Crystal & Case & Functional & Remark & Initial-state In 1s binding-energy shift (relative to its element's mean in the defect-free film) [eV] & Initial-state In 1s binding-energy shift (relative to the same atom without the defect) [eV] \\
\hline
am-InGaZnO$_{4}$ & In atom (with a share of the trapped electrons; neighbours O at 2.07, 2.19, 2.33 and 2.43 Å; nearest metal In at 2.92 Å; 2.65 Å from the defect) at interstitial H (charge -1; as a hydroxyl; nearest metals Zn at 2.4 Å, Ga at 2.6 Å, In at 2.6 Å, In at 2.9 Å and Zn at 3.2 Å) & r²SCAN & not checked against measurements; a learned potential made the glass; it may ionize in a larger cell; metals trap two of the electrons, and in HSE06 such forms are almost never as stable as charge +1; includes a lasting rearrangement of the glass; without the cell's charged background, about 0.2 eV higher per unit of positive charge; with the core hole its sign may differ & 0.26 & 0.33 \\